Calculated properties

crystal	space group	case	method	remark	result
monoclinic CsLiSe	P21/m, #11	-	PBEsol	doubtful: it relaxed to a cell whose proportions differ from the given one's by over 8%	V/N 37.4 Å³/atom
Bi2O2S	Pnnm	(001) surface, 7.6 Å film	PBEsol	-	γ_surf 0.56 J m⁻²